DFT results

With LC-ωPBE, we obtain for ordered Sn0.25Si0.25Ge0.5 (Pm) a calculated widest gap near the Fermi level of 4.022 eV and a calculated gap between filled and empty levels of 4.022 eV. With HSE06+D3(BJ), we obtain for Sb substituting for V in 1T-VTe2 (P-3m1) (1 in 9) a density of states within about 0.4 eV of the Fermi level of 0.315 states/eV per atom, a spin polarisation near the Fermi level of 19.19 %, a net spin moment of the cell of 11.72 μB and a largest spin moment on one atom of 1.913 μB.